First-principles data

Measurements on Ti (phase not stated) find a mean surface energy of 1.69 J/m² (at melting point). We ran r²SCAN+rVV10 on rescaled PBEsol geometries on Ti (01-16) in P6_3/mmc (miscut from (0001), without reconstruction) (remark: not checked against measurements; run without spin, though a magnetic state lies lower) and found that its surface energy is 2.47 J/m². We ran binary-encounter-Bethe (BEB) theory on Hartree-Fock orbitals with an ωB97M-V threshold on gaseous SiMe(OMe)2 (name: dimethoxo(methyl)silicon) (remark: not checked against measurements) and found that its total electron-impact ionization cross section at 8 eV is 0.115 Å², its total electron-impact ionization cross section at 10 eV is 0.434 Å², its total electron-impact ionization cross section at 12 eV is 0.705 Å², its total electron-impact ionization cross section at 15 eV is 1.67 Å², its total electron-impact ionization cross section at 20 eV is 4.43 Å² and its total electron-impact ionization cross section at 30 eV is 9.01 Å². We ran r²SCAN+rVV10 on the etch step (*O)2(*S)SiF + HF(g) + NH3(g) → (*O)(*S)SiF2 + *OH + NH3(g) (HF breaking the Si-O back bond, with NH3 as the proton's relay; S in place of one of the site's O neighbours) on α-cristobalite SiO2(101) with 4.9 ≡Si-OH per nm² (one OH per surface Si bearing it) (1.63 nm² supercell) (remark: the saddle covers only a later part of the step) and found that its lower bound on the transition state's imaginary frequency is 70 cm-1. When an O vacancy (charge +1; the missing O was bonded to 3 In and 1 Zn; nearest metals In at 1.4 Å, In at 2.5 Å, In at 2.6 Å, Zn at 2.6 Å and Zn at 3.6 Å) in amorphous oxide with a metal composition of In:Ga:Zn = 2:1:1 is calculated with DFT-r2SCAN (remark: not checked against measurements; a learned potential made the glass; it may ionize in a larger cell; this form is never the stable one in HSE06), the standard deviation of the whole ESR pattern from In, Ga and H hyperfine splittings is 396.7 mT, the standard deviation of the whole ESR pattern from In, Ga and H hyperfine splittings (without the nucleus that adds most) is 65.8 mT and the participation ratio of the spin (as a share of a cell of about 170 atoms) is 0.073.